We ran r²SCAN on an In atom (bonded to 6 O; 2.69 Å from the defect) at an O vacancy (charge +2; the missing O was bonded to 1 In and 2 Ga; nearest metals Ga at 1.9 Å, Ga at 2.2 Å, In at 2.7 Å, Ga at 3.2 Å and Zn at 3.5 Å) in amorphous InGaZnO4 of low density (5.24 g/cm³) (remark: such values missed their lab check, which had only other elements; a learned potential made the glass) and found that its QCC C_Q for In-115 is 314 MHz and its EFG asymmetry parameter η is 0.53.